Simulation summary

We ran DFT-r2SCAN on cubic Mg6GeO8(100) in Fm-3m, no. 225 (remark: on (100), N next to Mg, H to O) and found that its dissociative adsorption energy of NH3 (adjacent fragments) with the functional used in this run is -2.40 eV.